Calculated properties

| formula | space group | system | theory | mean distance from N to 2 Si neighbours (for the defect's N, 64-site cell, one k-point) [Å] |
|---|---|---|---|---|
| diamond cubic Si | Fd-3m | interstitial N, charge -1, C2 symmetry | HSE06 at r2SCAN's lattice | 1.644 |